First-principles data

| compound | case | theory | remark | binding energy of the reactant on the surface before reaction (negative if bound) [eV] | reaction energy from the separated reactants to the separated products [eV] | reaction energy to the adsorbed products, referenced to the separated reactants, excluding desorption [eV] | product desorption energy [eV] |
|---|---|---|---|---|---|---|---|
| α-quartz SiO2(0001) with 9.7 F per nm² | etch step (*O)SiF3 + Cl2(g) → *OCl + SiClF3(g) (Cl2 breaking the last Si-O back bond; once the site has reacted with 1 HF), 1.44 nm² cell | rev-vdW-DF2//r2SCAN+rVV10 | not checked against measurements | -0.18 | 1.33 | 1.21 | 0.13 |